Calculated properties

With transition-state theory on ωB97M-V//r2SCAN+rVV10 with a CCSD(T) cluster correction, we obtain for the etch step (*O)3Si(OH) + HCl(g) → (*O)2SiCl(OH) + *OH (HCl breaking the Si-O back bond) on OH-terminated a-SiO2, 4.1 OH/nm² (1.45 nm² cell, Si site starting with 1.59, 1.61, 1.64 and 1.65 Å bonds to O) (remark: r2SCAN+rVV10 missed its lab check on barriers; one patch of a glass that a learned potential made; one site of one small amorphous model; the surface is metastable, as it has a lower form) a log10 of the rate per empty site in s⁻¹ for gas-phase reactant at 1 Torr crossing the barrier at 25 °C of -15.1, a log10 of the rate per empty site in s⁻¹ for gas-phase reactant at 1 Torr crossing the barrier at 250 °C of -7.7, a log10 of the rate per empty site in s⁻¹ for gas-phase reactant at 1 Torr crossing the barrier at 600 °C of -3.8, a log10 k_ads→TS (s⁻¹) at 25 °C, adsorbed state as reactant of -11.0, a log10 k_ads→TS (s⁻¹) at 250 °C, adsorbed state as reactant of -1.1 and a log10 k_ads→TS (s⁻¹) at 600 °C, adsorbed state as reactant of 4.2.

Calculations on the reaction GeH4(g) → GeH3* + H* (dissociative adsorption) at the two atoms of one dimer (bare Si and bare Si) on hydrogen-passivated (2×1) reconstruction of the silicon (001) surface, outside the reaction site (lateral cell area of 2.36 nm²) with transition-state theory on HSE06-D3(BJ)//r2SCAN+rVV10 with a CCSD(T) cluster correction (remark: r2SCAN+rVV10 missed its lab check on barriers) yield a base-10 logarithm of the per-site rate (s⁻¹, per free site) of barrier crossing from the gas at 1 Torr and 400 °C of 1.2, a base-10 logarithm of the per-site rate (s⁻¹, per free site) of barrier crossing from the gas at 1 Torr and 600 °C of 1.7, a base-10 logarithm of the per-site rate (s⁻¹, per free site) of barrier crossing from the gas at 1 Torr and 800 °C of 2.0, a base-10 logarithm of the per-site rate (s⁻¹, per free site) of barrier crossing from the gas at 1 Torr and 1000 °C of 2.2, a log10 k_ads→TS (k in s⁻¹) at 400 °C of 9.1 and a log10 k_ads→TS (k in s⁻¹) at 600 °C of 9.8.